Calculated properties

Formula	Space group	Functional	Electron effective mass [electron masses]
BaIn₂HfF₈	P2/m, monoclinic	r²SCAN	0.72
LiFeO₂	Pna2₁, orthorhombic	r²SCAN+U	22.00
Cu₃O₂(BO₃)	P2₁/c, monoclinic	r²SCAN	1.00
PbInSe₂Br	P2₁/m, monoclinic	r²SCAN+rVV10	0.40
Fr₃K(TeO₃)₂	P3̄m1, trigonal	r²SCAN+rVV10	1.50
C₅H₆N₂S	C2/c, monoclinic	r²SCAN+rVV10	8.00
C10H8O4	P-1	r²SCAN+rVV10	2.40
Nd₄Ge₃S₁₂	R3c, rhombohedral	r²SCAN	3.20
PbFeNpO₆	P3̄1c, trigonal	r²SCAN+U	46.00
Sr2CuO2Cl2	I4/mmm	r²SCAN	1.10
AgPd₂F₅	C2/m, monoclinic	r²SCAN	10.00
Cs₂K₂OBr₂	I4/mmm, tetragonal	r²SCAN+rVV10	0.41
Cs2ZnF4	I4/mmm	r²SCAN	0.47
PtF₄	Fdd2, orthorhombic	r²SCAN	6.20
TlH2Cl3	C2/c	r²SCAN	0.80
GeBr₂	P2₁/c, monoclinic	r²SCAN+rVV10	0.60
KRaVS₄	P2₁/m, monoclinic	r²SCAN+rVV10	2.20
Rb₂Ni₃Te₄	Fmmm, orthorhombic	r²SCAN+rVV10	0.72
LiScCr₂O₈	I4̄m2, tetragonal	r²SCAN	1.10
K₂MgGeSe₄	I4̄2m, tetragonal	r²SCAN+rVV10	0.59
Sr2OIF	Cmme	r²SCAN+rVV10	0.45
Rb3VSe4	I-43m	r²SCAN+rVV10	1.30
BaAlH5	Pna21	r²SCAN	0.83
Pb₂CoWO₆	C2/m, monoclinic	r²SCAN+U	1.40